DFT results

According to r²SCAN+rVV10, the etch step (*Ge)2SiCl2 + HCl(g) → (*Ge)SiCl3 + *GeH (HCl breaking the Si-Ge back bond; once the site has reacted with 1 HCl) on Si0.5Ge0.5(100)-(2×1), with one Cl on each dimer atom (at the Si that starts bonded to Cl at 2.05, Cl at 2.07, Ge at 2.40 and Ge at 2.41 Å, whose 2.41 Å bond breaks, 1.22 nm² cell) (remark: includes the strain of a crowded layer; one random arrangement of the alloy) has a change in the cell's outward dipole (at the transition state, from the surface before the step) of -0.01 e Å, a Hirshfeld charge of the reacting Ge atom (at the transition state) of 0.04 e, a Hirshfeld charge of the reacting Si atom (at the transition state) of 0.21 e, a Hirshfeld charge of the reacting Cl atom (at the transition state) of -0.04 e and a Hirshfeld charge of the reacting H atom (at the transition state) of -0.01 e. According to r²SCAN+rVV10, the reaction SiH3(g) + Cl* → SiH3Cl(g) (abstraction by a radical) at a surface Si atom on chlorine-covered (111) surface of silicon (periodic cell with a 1.15 nm² cross section) has a change in the cell's outward dipole (at the transition state, from the surface before the step) of 0.20 e Å, a Hirshfeld charge of the reacting Cl atom (at the transition state) of -0.08 e and a change in the cell's outward dipole (after the step, with any gaseous product gone, from the surface before the step) of 0.03 e Å. At the r²SCAN+rVV10 level, the etch step (*O)3Si(CH3) + H2O(g) → (*O)2Si(CH3)(OH) + *OH (H2O breaking the Si-O back bond) on amorphous SiO2 with 4.1 Si-CH3 per nm² (at the Si that starts bonded to O at 1.62, O at 1.64, O at 1.67 and C at 1.85 Å, whose 1.62 Å bond breaks, 1.45 nm² cell) (remark: may include the release of crowding strain; one patch of a glass that a learned potential made; one site of one small amorphous model) shows a change in the cell's outward dipole (with the products adsorbed, from the surface before the step) of -0.04 e Å. At the r²SCAN+rVV10 level, the etch step (*Ge)2(*GeH)GeF + HF(g) + H2O(g) → (*Ge)2GeF2 + *GeH2 + H2O(g) (HF breaking the Ge-Ge dimer bond, with H2O as the proton's relay) on Ge(100)-2×1 with the dangling bond of every dimer atom saturated by one H (periodic slab with a lateral area of 1.28 nm²) shows a change in the cell's outward dipole (at the transition state, from the surface before the step) of 0.35 e Å, a Hirshfeld charge of the reacting F atom (at the transition state) of -0.16 e, a Hirshfeld charge of the reacting O atom (at the transition state) of -0.11 e and a change in the cell's outward dipole (after the step, with any gaseous product gone, from the surface before the step) of -0.03 e Å. According to r²SCAN+rVV10, the etch step HBr(g) → Br (on 1 Al) + H (on 1 O) (HBr splitting its H-Br bond, starting over Al and O) on amorphous Al2O3 slab carrying 7.2 F atoms per nm² of surface (periodic slab with a lateral area of 1.11 nm²) (remark: a surface atom is also pulled from its site; one patch of a glass that a learned potential made; the surface is metastable, as it has a lower form) has a change in the cell's outward dipole (with the products adsorbed, from the surface before the step) of -0.06 e Å. At the r²SCAN+rVV10 level, a neutral Ge atom on Si's site in hydrogen-terminated 4H-SiC(11-20) surface (periodic cell with a 1.07 nm² cross section) shows a change in the cell's outward dipole (with Ge in the top atomic layer, from the slab with Ge in the fifth atomic layer) of 0.03 e Å, a change in the cell's outward dipole (with Ge in the second atomic layer, from the slab with Ge in the fifth atomic layer) of 0.01 e Å, a change in the cell's outward dipole (with Ge in the third atomic layer, from the slab with Ge in the fifth atomic layer) of 0.00 e Å and a change in the cell's outward dipole (with Ge in the fourth atomic layer, from the slab with Ge in the fifth atomic layer) of 0.01 e Å. According to r²SCAN+rVV10, the etch step *AlF + *NH + HF(g) + H2O(g) → *AlF-F + *NH-H + H2O(g) (HF splitting its H-F bond over AlF and NH, with H2O as the proton's relay) on AlN(10-10) with each surface Al terminated by one F and each surface N by one H (periodic slab with a lateral area of 0.93 nm²) has a change in the cell's outward dipole (after the step, with any gaseous product gone, from the surface before the step) of -0.12 e Å. At the r²SCAN+rVV10 level, the etch step CHF3(g) → CHF2 (on 1 O) + F (on 2 Zn) (CHF3 breaking its C-F bond) on ZnO(10-10) (wurtzite, P6_3mc, clean surface) (periodic slab with a lateral area of 1.34 nm²) shows a change in the cell's outward dipole (with the products adsorbed, from the surface before the step) of -0.16 e Å. According to r²SCAN+rVV10, the reaction InCl(g) → InCl* (adsorption of a growth species) on clean GaP(110) surface (periodic cell with a 1.25 nm² cross section) has a change in the cell's outward dipole (with the molecule adsorbed, from the slab before adsorption) of -0.33 e Å. According to r²SCAN+rVV10, the etch step CH3Cl(g) → CH3 (on 1 O) + Cl (on 1 Sn) (CH3Cl breaking its C-Cl bond) on bare rutile SnO2(110) (1.29 nm² cell) (remark: sensitive to the slab's thickness) has a change in the cell's outward dipole (with the products adsorbed, from the surface before the step) of 0.19 e Å. At the r²SCAN+rVV10 level, the etch step *Ga + *OH + HCl(g) → *Ga-Cl + H2O(g) (HCl turning OH into H2O) on GaN(10-10) with coadsorbed OH (one on each surface Ga) and H (one on each surface N) (periodic slab with a lateral area of 0.99 nm²) shows a change in the cell's outward dipole (after the step, with any gaseous product gone, from the surface before the step) of -0.15 e Å. According to r²SCAN+rVV10, the etch step NF3(g) → F (on 2 Mo) + NF2 (near the surface, with no covalent bond to it) (NF3 breaking its N-F bond) on monolayer MoS2, with one top S in 16 missing (periodic slab with a lateral area of 1.40 nm²) has a change in the cell's outward dipole (at the transition state, from the surface before the step) of 0.08 e Å. According to r²SCAN+rVV10, the etch step (*N)3SiF + HCl(g) → (*N)2SiClF + *NH (HCl breaking the Si-N back bond) on a-Si3N4 with coverages of 4.3 nm⁻² for F and 4.3 nm⁻² for NH (site: Si, initial bonds: F 1.58 Å, N 1.73 Å, N 1.77 Å, N 1.80 Å, bond broken: 1.77 Å, cell area: 1.16 nm²) (remark: one patch of a glass that a learned potential made; one site of one small amorphous model; the saddle covers only a later part of the step; the surface is metastable, as it has a lower form) has a change in the cell's outward dipole (at the transition state, from the surface before the step) of -0.49 e Å, a Hirshfeld charge of the reacting N atom (at the transition state) of -0.23 e, a Hirshfeld charge of the reacting Si atom (at the transition state) of 0.52 e, a Hirshfeld charge of the reacting Cl atom (at the transition state) of -0.35 e and a Hirshfeld charge of the reacting H atom (at the transition state) of 0.09 e.